Computed values

formula, system, theory, remark, result
clean Ru(0001), "surface Ru atom (bonded to 9 Ru, and to O of the adsorbate; level with the adsorbate-free surface's top heavy atom) beside reacted SOCl2 (split into OS (on Ru) and 2 × Cl (on Ru)), coverage = 0.99/nm2", r2SCAN ΔSCF on r2SCAN+rVV10 geometries, other products may be lower, "Ru 3d5/2 core-level binding energy (CLBE, Fermi-level reference, aligned to one measured peak) 279.92 eV; ruthenium 3d5/2 core-electron binding energy shift (ΔCEBE) from the same level in the substrate -0.08 eV; ΔBE_initial(Ru 3d5/2) vs. substrate peak -0.01 eV; Ru 3d5/2 core-level shift from the substrate line (final-state part only) -0.07 eV"
pristine RuAl(110), "surface Ru atom (bonded to 6 Al and 4 Ru, and to C of the adsorbate; 0.1 Å above the adsorbate-free surface's top heavy atom; one of 2 alike) beside intact adsorbed CF2, coverage = 1.00/nm2", r2SCAN ΔSCF on r2SCAN+rVV10 geometries, "its lab check passed, but had no case like this; its calibration, in a metal, may not carry over; at best metastable, as a reacted form is lower", "Ru 3d5/2 core-level binding energy (CLBE, Fermi-level reference, aligned to one measured peak) 278.94 eV"